First-principles data

When FeOPdTe in P4/nmm, #129 (pressurized to 3 GPa) is calculated with MACE-MPA-0 (machine-learned potential) (remark: doubtful: this method may have relaxed the cell to another structure than the given one), the average volume per atom is 16.9 Å3/atom.
We ran PET-MAD-S 1.6+D3(BJ) (machine-learned potential) on HgSTeZn in I212121, #24 and found that its polycrystalline shear modulus in the Voigt-Reuss-Hill approximation is 19.64 GPa, its modulus of elasticity (Hill average) is 52.59 GPa, its ν (Hill average) is 0.339, its polycrystalline P-wave velocity is 3.469 km/s, its polycrystalline transverse sound velocity is 1.714 km/s and its Debye temperature from elastic constants is 192.3 K.
In experiments on GaTe (C2/m), the formation enthalpy is -78.8 kJ/mol (298 K, calorimetry). We ran vdW-DF-C09 on GaTe (gallium monotelluride) in Fmm2, #42 and found that its formation enthalpy is -0.32 eV atom⁻¹.
We ran SCAN on Ba2H3In3Sn3Sr in R3, #146 and found that its me* is 0.03 m_0.
When Al6LuY in P-6m2, #187 is calculated with DFT-PBEsol, the electron-phonon resistivity at 300 K is 18.6 uOhm cm.
We ran rev-vdW-DF2 on RuY3Zn2 in P4/mmm, #123 and found that its calculated band gap is 0.00 eV.
When MgSe5Zn4 in I-4m2, #119 ((001) in-plane biaxial strain of -1.5%) is calculated with HISS, the calculated direct gap Eg,dir is 3.071 eV.
We ran DFT (r2SCAN) on Mo2W5 in R-3m and found that its average volume per atom is 15.8 Å3/atom.
We ran DFT (r2SCAN) on Al3Co2Rh in Cmmm, #65 and found that its formation enthalpy is -0.73 eV atom⁻¹.
We ran DFT (r2SCAN) on RuTi3 in Cmcm, #63 and found that its mass density is 6.515 g/cm3, its average distance from each atom to its closest neighbor is 2.640 Å, its unit-cell edge length a is 6.460 Å, its b lattice parameter is 8.968 Å, its unit-cell edge length c is 4.306 Å and its minimum nearest-neighbour distance for Ru is 2.627 Å.
When MgCd5S6 in Cm (-3.6% biaxial strain in the (010) plane, other dimensions held) is calculated with DD-RSH-CAM, the calculated band gap is 3.19 eV.
We ran mBEEF on Ba2O6TaZr in Fm-3m, #225 (with the lattice vectors of Ba2TiTaO6) and found that its calculated band gap is 0.00 eV.